{"formula": "C15 LuNi2", "xc": "r²SCAN", "density [g/cm³]": 11.31, "cohesive energy [eV/atom]": 5.01, "states at Fermi level [per eV per atom]": 0.57}
{"formula": "LiY2AlSi2", "sg": "P-62m, no. 189", "xc": "r²SCAN", "density [g/cm³]": 3.73, "energy above competing phases [meV/atom]": 86, "cohesive energy [eV/atom]": 4.38, "states at Fermi level [per eV per atom]": 0.44}
{"formula": "Co9Ni4H3", "sg": "R-3m", "xc": "r²SCAN", "density [g/cm³]": 8.76, "energy above competing phases [meV/atom]": 50, "cohesive energy [eV/atom]": 4.23, "states at Fermi level [per eV per atom]": 0.71}
{"formula": "PdTeI", "sg": "P42/mmc, no. 131", "xc": "rev-vdW-DF2", "density [g/cm³]": 6.78, "energy above competing phases [meV/atom]": -23, "states at Fermi level [per eV per atom]": 0.37}
{"formula": "Cr2SeSI2", "sg": "Imm2", "xc": "r2SCAN+rVV10", "density [g/cm³]": 4.95, "energy above competing phases [meV/atom]": 43, "cohesive energy [eV/atom]": 3.47}
{"formula": "W6FeP2", "sg": "P-4m2", "xc": "r²SCAN", "density [g/cm³]": 15.31, "energy above competing phases [meV/atom]": 67, "cohesive energy [eV/atom]": 6.71, "states at Fermi level [per eV per atom]": 0.46}
{"formula": "NSCl3", "sg": "P21/m, no. 11", "xc": "rev-vdW-DF2", "density [g/cm³]": 2.05, "energy above competing phases [meV/atom]": 381}
{"formula": "Zr2Al", "sg": "Fddd, no. 70", "xc": "r²SCAN", "density [g/cm³]": 5.49, "energy above competing phases [meV/atom]": 60, "cohesive energy [eV/atom]": 5.34, "states at Fermi level [per eV per atom]": 1.09, "experiment": "Zr2Al (phase not stated): density 5.654 g/cm³ (X-ray density)"}
{"formula": "Fe2InO4", "sg": "P1, no. 1", "xc": "r2SCAN+U", "density [g/cm³]": 5.71, "energy above competing phases [meV/atom]": 33}
{"formula": "La12Ni2Pb3", "sg": "I4/mmm, no. 139", "xc": "r²SCAN", "density [g/cm³]": 7.32, "energy above competing phases [meV/atom]": 68, "cohesive energy [eV/atom]": 4.19, "states at Fermi level [per eV per atom]": 0.90}
{"formula": "C38-type MnAlGe", "xc": "PBE", "density [g/cm³]": 5.73, "energy above competing phases [meV/atom]": -20, "cohesive energy [eV/atom]": 3.88, "states at Fermi level [per eV per atom]": 0.50, "experiment": "density 5.65 g/cm³ (tetragonal)"}
{"formula": "NdNiGa2", "sg": "Cmmm, no. 65", "xc": "PBE", "density [g/cm³]": 7.37, "energy above competing phases [meV/atom]": -28, "states at Fermi level [per eV per atom]": 0.63}
{"formula": "YRhBi", "sg": "Pnma, no. 62", "xc": "r²SCAN", "density [g/cm³]": 9.89, "cohesive energy [eV/atom]": 4.76, "states at Fermi level [per eV per atom]": 0.48}
{"formula": "VMnSb", "sg": "P-62m, no. 189", "xc": "r²SCAN", "density [g/cm³]": 6.71, "cohesive energy [eV/atom]": 3.54, "states at Fermi level [per eV per atom]": 0.54}
{"formula": "Mn6Pt9Ga4", "sg": "C2/m", "xc": "r²SCAN", "density [g/cm³]": 13.58, "energy above competing phases [meV/atom]": 38, "states at Fermi level [per eV per atom]": 0.17}
{"formula": "TiICl2", "sg": "C2/m, no. 12", "xc": "r2SCAN+U", "density [g/cm³]": 3.36, "energy above competing phases [meV/atom]": -3}